Calculated properties

1. [Hf(SO4)(H2O)7]²⁺ in aqueous solution, square antiprismatic, singlet, ligand bound by 1 sulfuryl O; ligand, in any protonation state: sulfate: B3LYP-D4/C-PCM with no outer waters bond length from Hf to the ligand's sulfuryl O 2.072 Å, shortest Hf–OH2 bond length 2.214 Å, Hf–H2O bond length (max) 2.277 Å
2. aqueous [Hf(SO4)(OH)2(H2O)3], distorted octahedral, singlet, ligand bound by 1 sulfuryl O; ligand, in any protonation state: sulfate: B3LYP-D4/C-PCM with no outer waters bond length from Hf to the ligand's sulfuryl O 2.120 Å, minimum Hf–OH bond distance 1.969 Å, longest Hf–O(hydroxo) distance 1.974 Å, shortest Hf–OH2 bond length 2.206 Å, Hf–H2O bond length (max) 2.282 Å